DFT results

free-standing (101)-oriented anatase TiO2 film (I41/amd, 6 cation layers thick), 2×1 cell, bare, doped with 1 N for O and 1 F for O per 39 Å² cell, dopants in the middle layers | r2SCAN+rVV10 (remark: not checked against measurements) | shortest distance from F to N: 3.77 Å | mean change in the bond vectors far from the dopants: 0.01 Å
acetylacetone (enol) adsorbed on α-cristobalite SiO2(101) with 4.9 NH2 per nm², adsorbed as the whole molecule, 0.61 per square nanometre | r2SCAN+rVV10 (remark: the surface is metastable, as it has a lower form) | shortest hydrogen bond (N-H···O, from the surface's H to the acceptor): 2.00 Å